a free-standing (111) film of 2 cation layers cut from monoclinic (P21/c) HfO2, with 4 H2O taken up on each face per 49 Å² cell | r²SCAN+rVV10 (remark: not checked against measurements) | relative change in interlayer spacing from the bulk value for cation layers 1 and 2 (layer 1 at the surface, mean of the two faces) 0.3 %
slab model of the antipolar orthorhombic Pbca ZrO2 (010) surface (free-standing, 6 cation layers), (a, b, c) = (10.1, 5.3, 5.1) Å for indexing, 2:1 F-for-O exchange on both faces, 2 O replaced per face per 51 Å² cell | r²SCAN+rVV10 (remark: not checked against measurements) | relative change in interlayer spacing from the bulk value for cation layers 1 and 2 (layer 1 at the surface, mean of the two faces) -1.2 % | relative change in interlayer spacing from the bulk value for cation layers 2 and 3 (layer 1 at the surface, mean of the two faces) 0.3 % | relative change in interlayer spacing from the bulk value for cation layers 3 and 4 (layer 1 at the surface, mean of the two faces) -0.2 %
unsupported 5-cation-layer (111) slab cleaved from ferroelectric o-Hf0.5Zr0.5O2 (Pca21), c as the polar axis, Hf layers alternating with Zr layers, 45 Å² surface cell with 1 H2O added to each side and 1 H⁺ removed from the positive side and placed on the negative side | r²SCAN+rVV10 (remark: not checked against measurements) | Δd_1,2/d_bulk (cation layers counted from the positive-polarization face) 0.4 % | Δd_2,3/d_bulk (cation layers counted from the positive-polarization face) -0.3 % | Δd_3,4/d_bulk (cation layers counted from the positive-polarization face) -0.1 % | Δd_4,5/d_bulk (cation layers counted from the positive-polarization face) -0.2 %